Relaxed structures from a DFT study of Al on Ge's site next to C on Ge's site in Ge (Fd-3m)

They can include metastable forms and reference structures, such as a clean host or a free molecule. Learned potentials proposed many of the starting structures, and made any amorphous part.

A periodic cell (AlCGe254, charge -1), relaxed in HSE06:
256
Lattice="-11.372 11.372 11.372 11.372 -11.372 11.372 11.372 11.372 -11.372" pbc="T T T"
Ge 7.108 7.105 -7.106
Ge 9.972 9.929 -7.105
Ge 7.113 12.789 -7.11
Ge 8.531 5.685 -5.684
Ge 5.684 8.529 -5.686
Ge 11.407 8.496 -5.685
Ge 8.54 11.361 -5.688
Ge 5.686 14.216 -5.688
Ge 7.106 4.27 -4.26
Ge 12.805 4.269 -4.26
Ge 9.954 7.107 -4.261
Ge 7.108 9.951 -4.264
Ge 15.641 7.1 -4.231
Ge 17.076 5.592 -2.937
Ge 8.531 2.846 -2.845
Ge 5.684 5.696 -2.833
Ge 11.376 5.688 -2.842
Ge 8.53 8.534 -2.838
Ge 5.685 11.373 -2.841
Ge 11.364 11.376 -2.839
Ge 2.843 14.215 -2.841
Ge 2.846 19.894 -2.839
Ge 7.108 1.424 -1.424
Ge 4.26 4.264 -1.423
Ge 9.954 4.269 -1.422
Ge 15.641 4.298 -1.43
Ge 7.105 7.125 -1.404
Ge 12.793 7.112 -1.417
Ge 4.26 9.949 -1.422
Ge 9.943 9.959 -1.41
Ge 7.103 12.798 -1.416
Ge 4.268 15.633 -1.416
Ge 1.429 18.473 -1.41
Ge 2.842 -0.004 0.004
Ge 19.897 -0.006 0.005
Ge 5.684 2.844 -0.001
Ge 11.407 2.844 -0.034
Ge 17.059 2.845 -0.025
Ge 2.835 5.686 -0.006
Ge 8.53 5.691 0.004
Ge 14.208 5.683 0.005
Ge 11.368 8.533 0.003
Ge 5.684 8.558 0.028
Ge 2.84 11.37 -0.002
Ge 8.521 11.383 0.016
Ge 0.028 14.214 0.028
Ge 5.686 14.216 0.014
Ge 2.853 17.051 0.016
Ge 0.003 19.898 0.003
Ge 7.112 -1.418 1.417
Ge 18.484 -1.426 1.425
Ge 4.264 1.419 1.423
Ge 9.972 1.424 1.399
Ge 15.645 1.431 1.411
Ge 21.323 1.418 1.418
Ge 1.403 4.26 1.404
Ge 7.108 4.266 1.421
Ge 12.789 4.27 1.424
Ge 18.475 4.261 1.408
Ge 4.26 7.107 1.419
Ge 9.943 7.12 1.429
Ge 15.632 7.109 1.418
Ge 1.416 9.946 1.416
Ge 12.781 9.959 1.429
Ge 4.257 12.787 1.426
Ge -1.41 18.473 1.429
Ge 1.429 21.311 1.429
Ge 7.097 9.998 1.469
Ge 9.891 12.808 1.483
Ge 1.468 15.628 1.469
Ge 4.278 18.421 1.484
Ge 8.525 -2.838 2.837
Ge 14.214 -2.838 2.838
Ge 0.004 -0.004 2.842
Ge 5.686 -0.003 2.845
Ge 11.376 0 2.838
Ge 17.058 0.002 2.839
Ge 2.834 2.845 2.834
Ge 8.54 2.842 2.832
Ge 14.216 2.844 2.839
Ge -0.006 5.686 2.835
Ge 5.685 5.688 2.844
Ge 11.364 5.691 2.846
Ge 2.84 8.528 2.84
Ge -0.002 11.37 2.84
Ge -2.842 14.215 2.844
Ge -2.839 19.894 2.846
Ge 8.521 8.546 2.853
Ge 5.677 11.439 2.91
Ge 11.357 11.383 2.853
Ge 2.909 14.207 2.91
Ge 8.453 14.235 2.935
Ge 5.706 16.983 2.935
Ge 0.016 17.051 2.853
Ge 2.853 19.887 2.853
Ge 4.273 -1.432 4.274
Ge 9.951 -1.425 4.26
Ge 15.636 -1.419 4.262
Ge 1.423 1.419 4.265
Ge 7.113 1.42 4.26
Ge 12.795 1.422 4.262
Ge -1.423 4.264 4.26
Ge 4.261 4.264 4.261
Ge 9.947 4.266 4.266
Ge 15.631 4.271 4.262
Ge 1.419 7.107 4.26
Ge 7.103 7.114 4.268
Ge 12.771 7.13 4.267
Ge -1.423 9.949 4.26
Ge 4.257 9.955 4.258
Ge 9.891 10.013 4.278
Ge 1.425 12.787 4.258
Ge -1.416 15.633 4.268
Ge 1.483 18.421 4.278
Ge 6.877 12.995 4.465
Ge 4.464 15.407 4.465
C 5.646 14.176 5.647
Ge 14.208 -5.687 5.686
Ge 5.687 -2.868 5.687
Ge 11.341 -2.873 5.69
Ge 2.844 -0.003 5.686
Ge 8.527 -0.006 5.686
Ge 14.206 -0.009 5.687
Ge -0.001 2.844 5.685
Ge 5.686 2.842 5.687
Ge 11.371 2.842 5.686
Ge -2.834 5.696 5.685
Ge 2.843 5.688 5.685
Ge 8.527 5.689 5.688
Ge 14.203 5.698 5.684
Ge -5.686 8.529 5.685
Ge 5.686 8.544 5.687
Ge 0.027 8.557 5.684
Ge 11.338 8.565 5.687
Ge -2.842 11.373 5.685
Ge 2.909 11.439 5.677
Ge 8.453 11.464 5.706
Ge -5.688 14.216 5.686
Ge 0.014 14.216 5.687
Ge 2.934 16.983 5.706
Al 6.842 15.372 6.842
Ge 4.464 12.994 6.878
Ge 9.892 -4.322 7.079
Ge 15.632 -4.265 7.106
Ge 1.417 -1.418 7.112
Ge 7.103 -1.434 7.104
Ge 12.775 -1.439 7.102
Ge -1.425 1.424 7.109
Ge 4.259 1.42 7.113
Ge 9.949 1.418 7.107
Ge 15.633 1.419 7.106
Ge -4.26 4.27 7.106
Ge 1.421 4.266 7.108
Ge 7.112 4.264 7.112
Ge 12.793 4.266 7.108
Ge -7.106 7.105 7.109
Ge -1.405 7.125 7.105
Ge 4.268 7.114 7.103
Ge 9.95 7.112 7.111
Ge -4.264 9.951 7.108
Ge 1.468 9.998 7.098
Ge 7.111 9.963 7.112
Ge -7.11 12.789 7.113
Ge -1.416 12.798 7.103
Ge 9.942 12.799 7.141
Ge 8.434 14.234 8.435
Ge 14.208 -8.529 8.527
Ge 11.345 -5.695 8.52
Ge 8.519 -2.869 8.52
Ge 2.836 -2.838 8.526
Ge 14.207 -2.848 8.529
Ge 5.686 -0.006 8.527
Ge 11.366 -0.007 8.529
Ge -2.845 2.846 8.531
Ge 2.831 2.842 8.54
Ge 8.538 2.842 8.539
Ge -5.684 5.685 8.531
Ge 0.003 5.691 8.53
Ge 5.688 5.689 8.527
Ge 11.376 5.688 8.534
Ge -2.839 8.533 8.53
Ge 2.853 8.546 8.522
Ge 8.53 8.534 8.53
Ge -5.688 11.361 8.54
Ge 0.015 11.383 8.522
Ge 5.706 11.464 8.454
Ge 2.934 14.235 8.454
Ge 9.892 -7.135 9.893
Ge 7.079 -4.322 9.893
Ge 12.777 -4.275 9.94
Ge 9.939 -1.437 9.94
Ge 7.106 1.418 9.949
Ge 12.791 1.418 9.95
Ge 4.266 4.266 9.948
Ge 1.429 7.12 9.944
Ge 7.111 7.112 9.95
Ge -1.41 9.959 9.944
Ge 4.278 10.013 9.891
Ge 1.483 12.808 9.891
Ge 7.141 12.799 9.942
Ge 4.26 -1.425 9.952
Ge 1.399 1.425 9.972
Ge -1.423 4.269 9.954
Ge 9.967 4.263 9.968
Ge -4.261 7.107 9.954
Ge -7.105 9.929 9.972
Ge 9.955 9.951 9.955
Ge 11.341 -8.525 11.342
Ge 8.519 -5.695 11.345
Ge 5.689 -2.873 11.342
Ge 5.686 8.565 11.338
Ge 11.366 -2.848 11.367
Ge 2.838 0 11.376
Ge 8.528 -0.007 11.366
Ge -0.034 2.844 11.407
Ge 5.686 2.842 11.371
Ge -2.842 5.688 11.376
Ge 2.846 5.691 11.364
Ge 8.533 5.688 11.376
Ge -5.686 8.496 11.407
Ge 0.003 8.533 11.369
Ge -2.839 11.376 11.364
Ge 2.853 11.383 11.357
Ge 9.939 -4.275 12.777
Ge 7.102 -1.439 12.776
Ge 4.261 1.423 12.795
Ge 9.949 1.418 12.791
Ge -4.261 4.269 12.805
Ge 1.424 4.27 12.789
Ge 7.108 4.266 12.793
Ge -1.418 7.113 12.793
Ge 4.267 7.13 12.771
Ge 1.429 9.959 12.781
Ge 8.527 -8.529 14.208
Ge 5.685 -5.687 14.208
Ge 2.838 -2.838 14.214
Ge 8.528 -2.848 14.207
Ge 5.687 -0.008 14.206
Ge 2.839 2.844 14.216
Ge 0.005 5.683 14.208
Ge 5.684 5.698 14.204
Ge 7.106 -4.265 15.632
Ge 4.261 -1.419 15.637
Ge 1.411 1.431 15.645
Ge 7.106 1.419 15.633
Ge -1.43 4.299 15.641
Ge 4.262 4.271 15.632
Ge -4.231 7.1 15.642
Ge 1.417 7.109 15.632
Ge 2.839 0.002 17.058
Ge -0.026 2.845 17.059
Ge -2.938 5.592 17.077
Ge 1.424 -1.425 18.484
Ge 1.408 4.261 18.476
Ge 0.005 -0.006 19.897
Ge 1.417 1.418 21.324

A periodic cell (AlCGe254, charge -1), relaxed in r2SCAN:
256
Lattice="-11.352 11.352 11.352 11.352 -11.352 11.352 11.352 11.352 -11.352" pbc="T T T"
Ge 7.095 7.092 -7.093
Ge 9.953 9.911 -7.092
Ge 7.1 12.766 -7.097
Ge 8.515 5.674 -5.673
Ge 5.673 8.513 -5.675
Ge 11.385 8.481 -5.675
Ge 8.524 11.341 -5.677
Ge 5.675 14.191 -5.677
Ge 7.093 4.261 -4.252
Ge 12.781 4.261 -4.252
Ge 9.935 7.094 -4.253
Ge 7.094 9.933 -4.256
Ge 12.765 9.936 -4.252
Ge 15.612 7.087 -4.223
Ge 17.045 5.583 -2.931
Ge 8.515 2.84 -2.84
Ge 5.673 5.685 -2.828
Ge 11.355 5.677 -2.836
Ge 8.514 8.518 -2.833
Ge 14.182 8.519 -2.841
Ge 5.674 11.353 -2.836
Ge 11.343 11.355 -2.833
Ge 2.837 14.189 -2.836
Ge 2.84 19.858 -2.833
Ge 7.095 1.421 -1.421
Ge 4.252 4.256 -1.42
Ge 9.935 4.26 -1.419
Ge 15.613 4.29 -1.427
Ge 7.092 7.112 -1.402
Ge 12.769 7.099 -1.414
Ge 4.251 9.931 -1.419
Ge 9.925 9.94 -1.407
Ge 7.089 12.775 -1.413
Ge 4.259 15.604 -1.413
Ge 1.425 18.44 -1.407
Ge 2.836 -0.005 0.004
Ge 19.861 -0.007 0.006
Ge 5.673 2.838 0
Ge 11.385 2.839 -0.032
Ge 17.028 2.839 -0.024
Ge 2.829 5.676 -0.005
Ge 8.514 5.68 0.004
Ge 14.182 5.672 0.006
Ge 5.673 8.541 0.028
Ge 11.348 8.517 0.003
Ge 2.834 11.349 -0.002
Ge 8.506 11.361 0.016
Ge 0.026 14.188 0.028
Ge 5.675 14.19 0.014
Ge 2.846 17.021 0.016
Ge 0.002 19.863 0.003
Ge 7.098 -1.416 1.415
Ge 18.45 -1.424 1.423
Ge 4.256 1.416 1.421
Ge 9.953 1.421 1.398
Ge 15.617 1.428 1.409
Ge 21.285 1.415 1.416
Ge 1.4 4.252 1.402
Ge 7.094 4.258 1.419
Ge 12.765 4.262 1.423
Ge 18.442 4.253 1.407
Ge 4.251 7.094 1.417
Ge 9.925 7.106 1.427
Ge 15.603 7.096 1.416
Ge 1.413 9.928 1.414
Ge 12.758 9.94 1.427
Ge 4.249 12.764 1.423
Ge -1.409 18.44 1.427
Ge 1.425 21.273 1.427
Ge 7.085 9.979 1.465
Ge 9.874 12.784 1.48
Ge 1.464 15.6 1.465
Ge 4.268 18.389 1.48
Ge 8.509 -2.833 2.832
Ge 14.188 -2.834 2.834
Ge 0.002 -0.005 2.838
Ge 5.675 -0.004 2.84
Ge 11.354 -0.001 2.834
Ge 17.027 0.001 2.835
Ge 2.828 2.839 2.83
Ge 8.524 2.836 2.828
Ge 14.19 2.838 2.835
Ge 19.863 2.838 2.832
Ge -0.007 5.676 2.831
Ge 5.674 5.677 2.839
Ge 11.343 5.68 2.842
Ge 17.027 5.674 2.832
Ge 2.834 8.512 2.836
Ge 8.506 8.529 2.848
Ge -0.003 11.349 2.836
Ge 11.337 11.362 2.848
Ge -2.838 14.189 2.839
Ge 0.014 17.021 2.848
Ge -2.835 19.858 2.842
Ge 2.847 19.852 2.848
Ge 5.666 11.417 2.903
Ge 2.901 14.181 2.903
Ge 8.44 14.21 2.927
Ge 5.695 16.955 2.927
Ge 4.265 -1.43 4.266
Ge 9.933 -1.423 4.253
Ge 15.608 -1.418 4.255
Ge 1.419 1.416 4.258
Ge 7.1 1.417 4.253
Ge 12.771 1.419 4.255
Ge -1.421 4.256 4.253
Ge 4.252 4.255 4.254
Ge 9.929 4.258 4.259
Ge 15.603 4.263 4.255
Ge 1.416 7.094 4.253
Ge 7.089 7.101 4.261
Ge 12.748 7.116 4.259
Ge -1.421 9.931 4.253
Ge 4.249 9.937 4.251
Ge 9.874 9.993 4.27
Ge 1.422 12.764 4.251
Ge -1.414 15.604 4.261
Ge 1.478 18.389 4.27
Ge 6.869 12.967 4.454
Ge 4.452 15.384 4.454
C 5.641 14.156 5.642
Ge 14.182 -5.678 5.676
Ge 5.676 -2.863 5.678
Ge 11.321 -2.868 5.68
Ge 2.838 -0.004 5.677
Ge 8.511 -0.007 5.676
Ge 14.18 -0.009 5.677
Ge -0.002 2.838 5.675
Ge 5.675 2.836 5.677
Ge 11.35 2.837 5.676
Ge -2.83 5.685 5.675
Ge 2.837 5.677 5.676
Ge 8.511 5.678 5.679
Ge 14.178 5.687 5.675
Ge -5.677 8.513 5.675
Ge 0.026 8.541 5.675
Ge 5.675 8.527 5.677
Ge 11.318 8.548 5.677
Ge -2.838 11.353 5.676
Ge 2.901 11.417 5.667
Ge 8.44 11.441 5.696
Ge -5.679 14.19 5.677
Ge 0.012 14.19 5.677
Ge 2.925 16.955 5.696
Al 6.835 15.35 6.837
Ge 4.452 12.967 6.871
Ge 9.875 -4.314 7.067
Ge 15.604 -4.258 7.095
Ge 7.09 -1.432 7.092
Ge 12.752 -1.436 7.091
Ge -1.423 1.421 7.097
Ge 4.251 1.417 7.101
Ge 9.931 1.415 7.095
Ge 15.604 1.416 7.094
Ge -4.254 4.261 7.094
Ge 1.418 4.258 7.096
Ge 7.098 4.256 7.1
Ge 12.77 4.257 7.096
Ge -7.094 7.092 7.097
Ge -1.404 7.112 7.093
Ge 4.26 7.101 7.091
Ge 9.931 7.098 7.099
Ge -4.258 9.933 7.096
Ge 7.098 9.944 7.1
Ge 12.773 9.928 7.1
Ge 1.464 9.979 7.087
Ge -7.098 12.766 7.101
Ge -1.414 12.775 7.091
Ge 9.923 12.776 7.129
Ge 5.695 11.441 8.442
Ge 2.925 14.21 8.442
Ge 8.42 14.209 8.421
Ge 14.182 -8.514 8.513
Ge 11.324 -5.685 8.505
Ge 8.503 -2.865 8.505
Ge 14.181 -2.844 8.514
Ge 5.675 -0.007 8.513
Ge 11.345 -0.008 8.514
Ge -2.841 2.84 8.517
Ge 2.826 2.836 8.525
Ge 8.522 2.837 8.524
Ge -5.675 5.674 8.517
Ge 0.002 5.68 8.515
Ge 5.677 5.678 8.512
Ge 11.354 5.677 8.519
Ge -2.835 8.518 8.515
Ge 2.846 8.529 8.507
Ge 8.514 8.518 8.516
Ge -5.679 11.341 8.525
Ge 11.356 11.345 8.511
Ge 0.014 11.361 8.507
Ge 9.875 -7.124 9.877
Ge 7.065 -4.314 9.877
Ge 12.754 -4.268 9.923
Ge 4.251 -1.423 9.935
Ge 9.921 -1.435 9.923
Ge 7.093 1.415 9.932
Ge 12.768 1.414 9.933
Ge -1.421 4.26 9.937
Ge 4.258 4.258 9.931
Ge -4.255 7.094 9.937
Ge 1.425 7.106 9.927
Ge 7.097 7.098 9.933
Ge -1.409 9.94 9.927
Ge 9.936 9.933 9.938
Ge 4.269 9.993 9.876
Ge 1.478 12.784 9.876
Ge 7.127 12.776 9.925
Ge 1.396 1.421 9.955
Ge 9.948 4.255 9.95
Ge -7.094 9.911 9.955
Ge 11.321 -8.51 11.323
Ge 8.503 -5.685 11.326
Ge 5.678 -2.868 11.323
Ge 11.345 -2.844 11.347
Ge 8.512 -0.008 11.347
Ge 2.84 5.68 11.345
Ge 0.002 8.517 11.349
Ge 5.676 8.548 11.32
Ge -2.835 11.355 11.345
Ge 2.847 11.362 11.338
Ge 2.832 -0.001 11.356
Ge -0.034 2.839 11.387
Ge 5.675 2.837 11.352
Ge -2.838 5.677 11.356
Ge 8.517 5.677 11.356
Ge -5.676 8.481 11.387
Ge 9.921 -4.268 12.755
Ge 7.089 -1.436 12.754
Ge 4.253 1.419 12.773
Ge 9.931 1.414 12.769
Ge -4.254 4.261 12.783
Ge 1.421 4.262 12.767
Ge 7.094 4.257 12.771
Ge -1.416 7.099 12.771
Ge 4.258 7.116 12.75
Ge 1.425 9.94 12.76
Ge 2.832 -2.834 14.19
Ge 8.512 -2.844 14.183
Ge 5.676 -0.009 14.182
Ge 2.833 2.838 14.192
Ge 0.004 5.672 14.184
Ge 5.673 5.687 14.179
Ge 7.093 -4.258 15.605
Ge 4.253 -1.418 15.61
Ge 1.407 1.428 15.618
Ge 7.092 1.416 15.606
Ge -1.428 4.29 15.614
Ge 4.254 4.263 15.605
Ge -4.225 7.087 15.614
Ge 1.414 7.096 15.605
Ge 2.833 0.001 17.029
Ge -0.026 2.839 17.03
Ge -2.932 5.583 17.047
Ge 1.405 4.253 18.444
Ge 1.414 1.415 21.287
